Compound & Case & Theory & Remark & Net spin on all the B atoms [electrons] & Net spin on all the C atoms [electrons] & Net spin on all the Si atoms [electrons] \\
\hline
3C-SiC & B_{C} center, 3C polytype, +1 charge state, S = 1, approximately C_3v symmetry & DD-PBE0 on HSE06 geometries & the ground state is unsure & 0.57 & 1.05 & 0.38 \\